Simulation summary

PET-OMat-S+D3(BJ) (machine-learned potential) gives magnesium germanium nitride (R-3m) (uniaxially strained by -0.5% along [1-100]) an energy relative to the unstrained cell of 0.305 meV/atom and a uniaxial stress, positive in tension of -2.083 GPa. PET-OMat-S (machine-learned potential) gives Sc2FeVO6 (R3) (under biaxial strain of -2.4% in the (0001) plane) an energy relative to the unstrained cell of 14.23 meV/atom and a mean in-plane stress, positive in tension of -8.474 GPa. GGA-PBEsol predicts that ordered Cd0.4Zn0.6S0.2Te0.8 (R3m) (shear strain of +6.75% between the [1-100] and [11-20] directions) has an energy relative to the unstrained cell of 7.554 meV/atom and a shear stress of 1.227 GPa. GGA-PBEsol gives Fe2Sb3 (R-3c) (ε_biax = +1.5% in the (0001) plane, all other strains zero) an energy relative to the unstrained cell of 6.431 meV/atom and a mean in-plane stress, positive in tension of 3.646 GPa. LAK gives ordered In0.5Al0.5As (P3m1) (ε_biax = -3% in the (11-20) plane, all other strains zero) an energy relative to the unstrained cell of 25.03 meV/atom and a mean in-plane stress, positive in tension of -5.247 GPa. r²SCAN gives NiCuAl4 (P3m1) (under biaxial strain of -3% in the (10-10) plane) (remark: doubtful) an energy relative to the unstrained cell of 18.79 meV/atom. Stillinger-Weber (force field) gives Cd5ZnS2Te4 (Cm) (under biaxial strain of +3% in the (001) plane) an energy relative to the unstrained cell of 15.71 meV/atom and a mean in-plane stress, positive in tension of 2.745 GPa. SevenNet-0 (machine-learned potential) predicts that MgRuCo2C (P4/mmm) (+1.5% biaxial strain in the (001) plane) has an energy relative to the unstrained cell of 4.935 meV/atom and a mean in-plane stress, positive in tension of 4.349 GPa. LDA predicts that TiZnAl (P6_3/mmc) (uniaxially strained by +1% along [1-100]) has an energy relative to the unstrained cell of 0.869 meV/atom and a uniaxial stress, positive in tension of 2.057 GPa. GGA-PBEsol gives SrIn2SnO6 (R-3) (under biaxial strain of +1% in the (0001) plane) an energy relative to the unstrained cell of 2.480 meV/atom and a mean in-plane stress, positive in tension of 2.741 GPa. SevenNet-l3i5 (machine-learned potential) predicts that tetragonal palladium(II) sulfide (+2.4% [100] uniaxial strain, lateral dimensions fixed) has an energy relative to the unstrained cell of 4.002 meV/atom and a uniaxial stress, positive in tension of 2.961 GPa. r²SCAN+D3(BJ) gives digallium pentatelluride (Cmc2_1) (+1.6% [100] uniaxial strain, lateral dimensions fixed) an energy relative to the unstrained cell of 1.623 meV/atom and a uniaxial stress, positive in tension of 1.074 GPa. SevenNet-l3i5 (machine-learned potential) predicts that EuCo4P3 (P4/mmm) (under biaxial strain of +2% in the (001) plane) has an energy relative to the unstrained cell of 6.917 meV/atom and a mean in-plane stress, positive in tension of 3.914 GPa. GGA-PBEsol predicts that K4Cd4As2BiSb (I4mm) (-2.4% biaxial strain in the (110) plane) has an energy relative to the unstrained cell of 6.399 meV/atom and a mean in-plane stress, positive in tension of -1.539 GPa. PET-OMat-S (machine-learned potential) gives kesterite-type copper zinc tin sulfide (under biaxial strain of +1.6% in the (110) plane) an energy relative to the unstrained cell of 4.008 meV/atom and a mean in-plane stress, positive in tension of 1.939 GPa. EAM (force field) predicts that Zr2CoNi (Amm2) (-3% uniaxial strain along [001]) (remark: doubtful: it relaxed to a cell whose proportions differ from the given one's by over 8%) has an energy relative to the unstrained cell of 8.269 meV/atom and a uniaxial stress, positive in tension of -5.626 GPa. PET-OMAD-S (machine-learned potential) gives nickel trialuminide (Pmmm) (under biaxial strain of +1.6% in the (001) plane) an energy relative to the unstrained cell of 3.668 meV/atom and a mean in-plane stress, positive in tension of 2.624 GPa. GGA-PBEsol gives ordered SbTeSe0.75S0.25 (P1) (-3% [010] uniaxial strain, lateral dimensions fixed) an energy relative to the unstrained cell of 3.121 meV/atom and a uniaxial stress, positive in tension of -1.046 GPa. GGA-PBEsol predicts that RuAl2 (I4/mmm) (uniaxially strained by +2% along [110]) has an energy relative to the unstrained cell of 4.948 meV/atom and a uniaxial stress, positive in tension of 5.825 GPa. SevenNet-0 (machine-learned potential) gives InAl2As3 (Imm2) (uniaxially strained by +2% along [001]) an energy relative to the unstrained cell of 1.663 meV/atom and a uniaxial stress, positive in tension of 1.076 GPa. PET-OMat-S (machine-learned potential) predicts that In7Te (Fm-3m) (uniaxially strained by -1.6% along [111]) has an energy relative to the unstrained cell of 0.621 meV/atom and a uniaxial stress, positive in tension of -0.422 GPa. CHGNet 0.3.0 (machine-learned potential) gives Sc2Mn4SiGeC2 (Amm2) (+2.25% shear strain between [100] and [001]) (remark: doubtful: it relaxed to a cell whose proportions differ from the given one's by over 8%) an energy relative to the unstrained cell of 0.688 meV/atom and a shear stress of 0.749 GPa. HSE06+D3(BJ) gives silicon monosulfide (Cmc2_1) (uniaxially strained by +0.75% along [100]) an energy relative to the unstrained cell of 0.694 meV/atom and a uniaxial stress, positive in tension of 1.336 GPa. PET-MAD-S 1.6 (machine-learned potential) gives Ti4W5 (I4/mmm) (+2.4% uniaxial strain along [100]) an energy relative to the unstrained cell of 2.302 meV/atom and a uniaxial stress, positive in tension of 2.041 GPa.